{"formula": "otherwise hydrogen-saturated 2×1 silicon (001) surface", "case": "band of the umbrella of GeH3 bonded to Ge (one mode per cell) at the reacting site before the step GeH3* → GeH* + H2(g) (at the two atoms of one dimer (Ge-GeH3 and Ge-H)), cell area 2.4 nm²", "xc": "rev-vdW-DF2", "ν̃_harm [cm^-1]": 739}
{"formula": "alpha-cristobalite SiO₂ (101) surface carrying 4.9 × 10¹⁴ single silanols/cm²", "case": "band of the rock of CH3 bonded to N (the 2nd highest in wavenumber of 3 such; 2 modes per cell) at the reacting site before the step O-Hf(C5H5)(NMe2)2* → O-HfH(C5H5)(NMe2)* + MeN=CH2 (earlier: HfCp(NMe2)3 binds at O-H and loses NMe2 as HNMe2), cell area 1.6 nm²", "xc": "r2SCAN+rVV10", "remark": "such values missed their lab check in r2SCAN+rVV10", "intensity-weighted mean harmonic frequency [cm^-1]": 1159, "vibrational wavenumber in the harmonic approximation with hydrogen exchanged for deuterium [cm^-1]": 935}
{"formula": "β-Si₃N₄(0001) covered with NH₂ (6.0 nm⁻²) and NH (6.0 nm⁻²)", "case": "band of the Si-N stretch of NH2 bonded to Si (mixed with the motion of the slab's own bonds; one mode per cell) at the reacting site before the step N-H* + SiH3(NiPr2) → N-SiH3* + HNiPr2, cell area 1.5 nm²", "xc": "DFT (PBEsol)", "remark": "such values missed their lab check in r2SCAN+rVV10", "ν̃_harm [cm^-1]": 824}
{"formula": "hydroxylated m-HfO₂(1̄11) (2.3 terminal OH and 2.3 μ-OH per nm²)", "case": "band of the antisymmetric Hf-O stretch of O bonded to three Hf (mixed with the skeletal bend at Hf bonded to Cl and six O; one mode per cell) at the reacting site before the step O-HfCl3* + H2O → O-HfCl2(OH)* + HCl (earlier: HfCl4 binds at O-H and loses Cl as HCl), cell area 1.3 nm²", "xc": "r2SCAN+rVV10", "remark": "such values missed their lab check in r2SCAN+rVV10", "ν̃_harm [cm^-1]": 668, "vibrational wavenumber in the harmonic approximation with hydrogen exchanged for deuterium [cm^-1]": 678}
{"formula": "hydroxylated m-ZrO₂(1̄11) surface at a bridging OH coverage of 4.5 nm⁻²", "case": "loss peak (mostly the O-H stretch of OH bonded to two Zr) in the infrared difference spectrum (after less before, reacting groups only, field normal to the surface, 20 cm-1 line width) of the step O-H* + SiMe3(NMe2) → O-SiMe3* + HNMe2, cell area 1.3 nm²", "xc": "r2SCAN+rVV10", "remark": "such values missed their lab check in r2SCAN+rVV10; the product may have lower forms", "ν̃_harm [cm^-1]": 3777}
{"formula": "hydroxylated α-Al2O3(0001), with 15.3 bridging OH per nm²", "case": "band of the O-H stretch of hydrogen-bonded OH bonded to two Al (the lower in wavenumber of 2 such; one mode per cell) at the reacting site after the step O-H* + SiMe3(NMe2) → O-SiMe3* + HNMe2, 1.4 nm² cell", "xc": "DFT (PBEsol)", "remark": "such values missed their lab check in r2SCAN+rVV10; the product may have lower forms", "ν̃_harm [cm^-1]": 3503}